Computed values

We ran HSE06 hybrid DFT on NaSrSb (P6_3/mmc) (+0.5% uniaxial strain along [1-100]) and found that its mean transverse strain is -0.216 %.